First-principles data

hybrid DFT (HSE06) gives Ca$_5$Pu$_3$N$_8$ [R$\bar{3}$m] a theoretical VBM–CBM gap of 0.54 eV. DFT (r2SCAN) predicts that NiPt$_3$Ag$_2$ [P$\bar{3}$m1] has a V/N of 15.2 Å³ per atom. hybrid DFT (HSE06) predicts that NaAcCl$_4$ [I4$_1$/amd] has a theoretical VBM–CBM gap of 5.84 eV. hybrid DFT (HSE06) gives Na2AgPdCl6 [P1] a theoretical E$_g$^dir of 1.10 eV. DFT (r2SCAN) gives Au2CuSn [R3m] a V/N of 18.9 Å³ per atom. r²SCAN with spin–orbit coupling gives CsBr4 [P21/c] a valence-band spin splitting of 0.00 meV, a valence-band spin-splitting constant of 0.00 eV Å, a conduction-band spin splitting of 0.00 meV and a linear spin-splitting coefficient of the conduction band of 0.00 eV Å. DFT (r2SCAN) predicts that BaPd$_4$Si$_{12}$ [Im$\bar{3}$] has a spectral position of the reflectivity minimum of 670 nm and a dip reflectivity R$_{dip}$ of 52 %. r²SCAN+U gives SrLaCuSbO$_6$ [Pc] an absolute value of the nuclear quadrupole coupling constant of lanthanum of 45.5 MHz, a highest-frequency La NQR line of 9.68 MHz, a V$_{zz}$ at the Cu nucleus of -19.5 ×10²¹ V/m², a copper electric field gradient (EFG) asymmetry parameter of 0.06, an absolute value of the nuclear quadrupole coupling constant of copper of 104 MHz and a highest-frequency Cu NQR line of 51.9 MHz.